Calculated properties

## BeAl2O4 (space group Pnma)
RPBE results
remark: of the electrons alone, at long wavelengths
real part of the refractive index: 1.78
n_max − n_min: 0.00972
measured: refractive index 1.75 (chrysoberyl, gemstone, birefringent), size of the birefringence 0.009 (chrysoberyl, single crystal, natural gem)

## Bi2ZnB2O7 (space group Pba2)
revPBE+D3 results
remark: of the electrons alone, at long wavelengths
real part of the refractive index: 2.15
n_max − n_min: 0.0772

## α-Al₂O₃ (space group R-3c)
BLYP results
remark: of the electrons alone, at long wavelengths
real part of the refractive index: 1.79
n_max − n_min: 0.00849
measured: refractive index 1.76 (corundum, average value), size of the birefringence 0.008 (corundum, single crystal, visible)

## K₂Mo₃O₁₀ (space group C2/c)
revPBE results
remark: it relaxed far from the starting structure; of the electrons alone, at long wavelengths
real part of the refractive index: 1.68
n_max − n_min: 0.104

## pyrite FeS2 (space group Pa-3)
r2SCAN results
remark: of the electrons alone, at long wavelengths
real part of the refractive index: 3.89
n_max − n_min: 0.000
measured: refractive index 2.5 (pyrite type, at 496 nm)

## NaCl-type CsF
r2SCAN+D3 results
remark: of the electrons alone, at long wavelengths
real part of the refractive index: 1.51
n_max − n_min: 0.000
measured: refractive index 1.478 (cubic, at 589 nm, 298 K)

## celestine (SrSO₄) (space group Pnma)
HSE06 results
remark: of the electrons alone, at long wavelengths
real part of the refractive index: 1.61
n_max − n_min: 0.00920
measured: refractive index 1.62 (celestite, at 589 nm), size of the birefringence 0.009 (celestite, single crystal, at 589 nm)

## rock-salt SrO (space group Fm-3m), on the r2SCAN+rVV10 structure
r2SCAN results
remark: of the electrons alone, at long wavelengths
real part of the refractive index: 1.88
n_max − n_min: 0.000
measured: refractive index 1.88 (rock-salt, at 535 nm)

## orthorhombic CuGeO₃
HSE06+D3 results
remark: of the electrons alone, at long wavelengths
real part of the refractive index: 1.85
n_max − n_min: 0.152

## zinc-blende CdTe (space group F-43m), on the r2SCAN+rVV10 structure
r2SCAN+rVV10 with independent particles and G0W0's gap results
remark: at long wavelengths
real part of the refractive index: 2.62
n_max − n_min: 0.000
measured: refractive index 2.7 (at 3000 nm)

## cubic Sc₂O₃ (space group Ia-3)
HSE06+D3 results
remark: of the electrons alone, at long wavelengths
real part of the refractive index: 1.98
n_max − n_min: 0.000
measured: refractive index 1.88 (at 550 nm)

## Ba₃Sr₂Ti₅O₁₅ (space group C2/m)
PBE results
remark: of the electrons alone, at long wavelengths
real part of the refractive index: 2.56
n_max − n_min: 0.00246
measured: Ba0.6Sr0.4TiO3 (alloy, Pm-3m): refractive index 2.25 (film, at 800 nm, Mn-doped)